Sc₃Ga₃Al₂ (No. 63) / DFT (r2SCAN) / states at the Fermi level per eV per atom of its element (Sc 3d): 1.09 / states at the Fermi level per eV per atom of its element (Ga 4s): 0.030 / states at the Fermi level per eV per atom of its element (Ga 4p): 0.27 / states at the Fermi level per eV per atom of its element (Al 3p): 0.23
Ag₂BiCl₆ (No. 136) / r2SCAN+rVV10 / states at the Fermi level per eV per atom of its element (Ag 4d): 0.84 / states at the Fermi level per eV per atom of its element (Bi 6s): 0.064 / states at the Fermi level per eV per atom of its element (Bi 6p): 0.038 / states at the Fermi level per eV per atom of its element (Cl 3p): 0.39
Li2BiPuS4 (P2/m) / hybrid DFT (HSE06) / computed band gap: 2.19 eV
Na₂U(PO₄)₂ (No. 147) / r2SCAN+U / distance to the next valence band of its spin: 0.03 eV / distance to the valence top of the other spin: 1.62 eV
MoCr3N (Pm-3m) / DFT (r2SCAN) / mean Bader basin volume (Mo): 17.4 Å³ / mean Bader basin volume (Cr): 10.7 Å³ / mean Bader basin volume (N): 8.6 Å³
indium monotelluride (No. 160) / r2SCAN+rVV10 / electron density of states mass: 0.66 m_e / effective density of conduction states at 300 K: 1.3e+19 per cm³ / distance to the next conduction band: 0.80 eV / hole mass: 0.24 m_e / hole density of states mass: 0.44 m_e / effective density of valence states at 300 K: 7.4e+18 per cm³ [experimental value: InTe (tetragonal, I4/mcm): hole mass = 0.26 m_e]
Sn₂PO₄ (No. 5) / r2SCAN+rVV10 / colour CIELAB (L*): 67 / colour CIELAB (a*): 0.00 / colour CIELAB (b*): 4 / colour CIELAB (C*): 4
Nb6PtC4 (Cmcm) / DFT (r2SCAN) / plasma frequency: 3.24 eV / rms Fermi velocity: 3.56 ×10⁵ m/s / resistivity times mean free path: 17.9 ×10⁻¹⁶ Ω m² / lowest plasma frequency: 2.30 eV / highest plasma frequency: 4.37 eV / resistivity times mean free path along best axis: 10.1 ×10⁻¹⁶ Ω m²
C₁₂H₁₁BrN₂O (No. 2) / r2SCAN+rVV10 / electron density of states mass: 2.3 m_e / effective density of conduction states at 300 K: 8.7e+19 per cm³ / distance to the next conduction band: 0.37 eV / hole mass: 6.6 m_e / hole density of states mass: 7.6 m_e / effective density of valence states at 300 K: 5.3e+20 per cm³
Y₆CN₂ (No. 12) / r2SCAN+rVV10 / mean Bader basin volume (Y): 23.2 Å³ / mean Bader basin volume (C): 20.5 Å³ / mean Bader basin volume (N): 16.8 Å³
(H₃O)TcO₄ (No. 1) / r2SCAN+rVV10 shifted to the HSE06 gap / refractive index at long wavelengths: 1.96 / electronic permittivity: 3.84 / refractive index at 589 nm: 2.02 / birefringence at long wavelengths: 0.045 / birefringence at 589 nm: 0.050 / Abbe number: 21
Ba₂CuZn₃Sn₄ (No. 115) / DFT (r2SCAN) / mean Bader basin volume (Ba): 27.3 Å³ / mean Bader basin volume (Cu): 18.7 Å³ / mean Bader basin volume (Zn): 19.4 Å³ / mean Bader basin volume (Sn): 29.7 Å³
YAgHfS₄ (No. 74) / DFT (r2SCAN) / quadrupole coupling size (Hf): 740 MHz / highest NQR line (Hf): 158 MHz
Sc₂RhAl₃ (No. 194) / DFT (r2SCAN) / reflectance (450 nm): 43 % / reflectance (550 nm): 54 % / reflectance (633 nm): 58 % / reflectance (650 nm): 57 %
CeAl(BO₃)₂ (No. 148) / hybrid DFT (HSE06) / computed least direct gap: 4.57 eV
Pd₄Cu₅As (No. 12) / DFT (r2SCAN) / nearest neighbours (Pd–As): 2.48 Å / nearest neighbours (Cu–Cu): 2.52 Å / nearest neighbours (Pd–Cu): 2.55 Å